{"compound": "amorphous HfO2 with 6.7 OH per nm²", "system": "N atom (in C12H33HfN4; bonded to H, 2 C and Hf) of reacted Hf(NEtMe)4 (turned into C12H33HfN4 (with H from the slab, on O)), coverage 0.42 per nm²", "method": "r2SCAN on r2SCAN+rVV10 geometries", "remark": "one small patch, and a learned potential made the glass; other products may be lower", "Bader charge of N (ground state) [e]": -1.17, "Bader charge of N (with the core hole, counting its charge) [e]": -1.19, "adsorbate's gain of Bader electrons with the core hole (which overstates the charge transfer)": 0.07}
{"compound": "clean, distorted cubic TaN(100) surface", "system": "N atom (in C6H18N3Sn; bonded to 2 C and Sn) of reacted Sn(NMe2)4 (split into C6H18N3Sn (on Ta) and C2H6N (on Ta)), coverage = 0.65/nm2", "method": "r2SCAN on r2SCAN+rVV10 geometries", "remark": "the thin slab distorts; the surface is metastable, as it has a lower form; other products may be lower", "Bader charge of N (ground state) [e]": -1.29}
{"compound": "α-GaN", "system": "Al-on-Ga substitution next to a F-on-N substitution, charge state 0", "method": "r²SCAN", "Bader charge of N (one atom 2.0 Å from the defect's centre) [e]": -1.80, "Bader charge of N (one atom 2.2 Å from the defect's centre) [e]": -1.82, "Bader charge of N (one atom 2.4 Å from the defect's centre) [e]": -1.83, "Bader charge of Ga (one atom 2.8 Å from the defect's centre) [e]": 1.62, "Bader charge of Ga (one atom 2.9 Å from the defect's centre, the lower in value of 2 sorts there) [e]": 1.23, "Bader charge of Ga (one atom 2.9 Å from the defect's centre, the higher in value of 2 sorts there) [e]": 1.62}
{"compound": "hydroxylated α-Al2O3 (0001) facet with bridge-bonded OH at a surface concentration of 15.3/nm²", "system": "N atom (in a molecule with no bond to the surface; bonded to H, N and C; donating an H bond to O) of intact adsorbed benzotriazole, coverage = 0.73/nm2", "method": "r2SCAN on r2SCAN+rVV10 geometries", "Bader charge of N (ground state) [e]": -0.87, "Bader charge of N (with the core hole, counting its charge) [e]": -0.95, "adsorbate's gain of Bader electrons with the core hole (which overstates the charge transfer)": 0.10}
{"compound": "zinc-blende GaAs", "space_group": "F-43m", "system": "N-on-As substitution next to a Te-on-As substitution, charge +1, atom: N with 4 Ga at 2.03 to 2.08 Å, part of the defect", "method": "r²SCAN", "Bader charge of N (ground state) [e]": -1.34}
{"compound": "bare Pt(111)", "system": "N atom (bonded to 3 Pt of the surface) of adsorbed atomic N, coverage 0.94 per nm²", "method": "r2SCAN on r2SCAN+rVV10 geometries", "Bader charge of N (ground state) [e]": -0.59, "Bader charge of N (with the core hole, counting its charge) [e]": -0.76, "adsorbate's gain of Bader electrons with the core hole (which overstates the charge transfer)": 1.17}
{"compound": "4H-SiC", "system": "Be-on-Si substitution next to a N-on-C substitution, 4H polytype, charge -1, on the Si site with 4 C at 1.89 to 1.90 Å and the C site with 4 Si at 1.88 to 1.90 Å, atom: N with 3 Si at 1.82 Å and 1 Be at 2.09 Å, part of the defect", "method": "r²SCAN", "Bader charge of N (ground state) [e]": -2.31}
{"compound": "bare monoclinic ZrO2(-111)", "system": "N atom (bonded to 2 C and Sn, and to Zr of the surface; one of 2 alike) of intact adsorbed Sn(NMe2)4, coverage 0.75 per nm²", "method": "r2SCAN on r2SCAN+rVV10 geometries", "Bader charge of N (ground state) [e]": -1.29, "Bader charge of N (with the core hole, counting its charge) [e]": -1.21, "adsorbate's gain of Bader electrons with the core hole (which overstates the charge transfer)": 0.23, "range of the initial-state N 1s shifts over the like atoms (highest less lowest) [eV]": 0.31}